Calculated properties

CaF6GdNa (space group P3) by DFT (r2SCAN) → E(next same-spin CB) − E(lowest CB) 0.02 eV, m_h 16 m_0, hole DOS effective mass 20 m_0, effective density of states in the valence band at 300 K 2.3e+21 per cm³, separation of the two highest valence bands in the VBM spin channel 0.02 eV
TlCeNiF6 (space group P-31c) by r²SCAN+U → E(next same-spin CB) − E(lowest CB) 0.00 eV, separation between the spin-up and spin-down conduction band minima 0.04 eV, hole DOS effective mass 35 m_0, effective density of states in the valence band at 300 K 5.1e+21 per cm³, separation of the two highest valence bands in the VBM spin channel 0.00 eV, ΔE to VB top of opposite spin 2.66 eV
RaCm2F8 (space group C2/m) by DFT (r2SCAN) → E(next same-spin CB) − E(lowest CB) 0.00 eV, m_h 30 m_0, hole DOS effective mass 18 m_0, effective density of states in the valence band at 300 K 2e+21 per cm³, separation of the two highest valence bands in the VBM spin channel 0.00 eV
Cl4GdLi (space group I41/a) by DFT (r2SCAN) → E(next same-spin CB) − E(lowest CB) 0.00 eV, separation between the spin-up and spin-down conduction band minima 1.27 eV, m_h 3.1 m_0, hole DOS effective mass 6.0 m_0, effective density of states in the valence band at 300 K 3.7e+20 per cm³, separation of the two highest valence bands in the VBM spin channel 0.00 eV